DFT results

According to DFT (r2SCAN), BaIr2Si9 (C2/c) has an average Bader volume per Ba atom of 24.3 Å3, an average Bader volume per Ir atom of 22.4 Å3 and an average Bader volume per Si atom of 15.5 Å3. At the DFT (r2SCAN) level, ZnIr<sub>2</sub>Hf (Fm-3m) shows an average Bader volume per Hf atom of 11.3 Å3, an average Bader volume per Ir atom of 19.8 Å3 and an average Bader volume per Zn atom of 10.6 Å3. According to DFT (r2SCAN), Ag<sub>8</sub>Pd<sub>4</sub>Sr (I4/mmm) has an average Bader volume per Sr atom of 18.6 Å3, an average Bader volume per Pd atom of 17.9 Å3 and an average Bader volume per Ag atom of 18.5 Å3. According to DFT (r2SCAN), Ti<sub>2</sub>Sc (Cmcm) has an average Bader volume per Sc atom of 13.9 Å3 and an average Bader volume per Ti atom of 22.6 Å3. At the DFT (r2SCAN) level, GaZnPtRh (Pmmm) shows an average Bader volume per Rh atom of 16.1 Å3, an average Bader volume per Pt atom of 18.5 Å3, an average Bader volume per Zn atom of 10.1 Å3 and an average Bader volume per Ga atom of 10.8 Å3. According to r2SCAN+rVV10, Rb3BiPu3Se8 (C2/m) has an average Bader volume per Rb atom of 29.2 Å3, an average Bader volume per Bi atom of 24.0 Å3, an average Bader volume per Pu atom of 21.2 Å3 and an average Bader volume per Se atom of 38.2 Å3. According to DFT (r2SCAN), V2CoNi9 (P4/mmm) has an average Bader volume per V atom of 9.0 Å3, an average Bader volume per Co atom of 10.6 Å3 and an average Bader volume per Ni atom of 11.2 Å3. At the DFT (r2SCAN) level, Au<sub>5</sub>Rh<sub>3</sub>Ba<sub>16</sub> (Cm) shows an average Bader volume per Ba atom of 46.2 Å3, an average Bader volume per Rh atom of 43.4 Å3 and an average Bader volume per Au atom of 51.1 Å3. At the DFT (r2SCAN) level, Zr<sub>4</sub>BS<sub>3</sub> (Cmmm) shows an average Bader volume per Zr atom of 13.9 Å3, an average Bader volume per B atom of 16.8 Å3 and an average Bader volume per S atom of 22.4 Å3. According to r2SCAN+rVV10, C16H12Br2CuN8 (P-1) has an average Bader volume per Cu atom of 14.9 Å3, an average Bader volume per C atom of 10.0 Å3, an average Bader volume per N atom of 14.4 Å3, an average Bader volume per H atom of 5.8 Å3 and an average Bader volume per Br atom of 35.8 Å3. At the DFT (r2SCAN) level, AlZnCu<sub>2</sub>Se<sub>4</sub> (I-42m) shows an average Bader volume per Cu atom of 14.8 Å3, an average Bader volume per Zn atom of 14.5 Å3, an average Bader volume per Al atom of 6.5 Å3 and an average Bader volume per Se atom of 30.5 Å3. According to DFT (r2SCAN), Cu<sub>4</sub>Ca<sub>3</sub>Ge<sub>4</sub> (Immm) has an average Bader volume per Ca atom of 13.9 Å3, an average Bader volume per Cu atom of 17.7 Å3 and an average Bader volume per Ge atom of 24.2 Å3. According to DFT (r2SCAN), ScPdZn2 (Cmcm) has an average Bader volume per Sc atom of 11.9 Å3, an average Bader volume per Pd atom of 21.7 Å3 and an average Bader volume per Zn atom of 16.5 Å3. At the DFT (r2SCAN) level, Pb<sub>3</sub>AgZr<sub>5</sub> (P6<sub>3</sub>/mcm) shows an average Bader volume per Zr atom of 17.6 Å3, an average Bader volume per Ag atom of 22.5 Å3 and an average Bader volume per Pb atom of 30.5 Å3. At the DFT (r2SCAN) level, half-Heusler SnNiHf (F-43m) shows an average Bader volume per Hf atom of 15.0 Å3, an average Bader volume per Ni atom of 17.2 Å3 and an average Bader volume per Sn atom of 23.9 Å3. At the r2SCAN+rVV10 level, MgRa<sub>2</sub>Sb<sub>2</sub> (Ibam) shows an average Bader volume per Ra atom of 36.6 Å3, an average Bader volume per Mg atom of 7.7 Å3 and an average Bader volume per Sb atom of 59.3 Å3.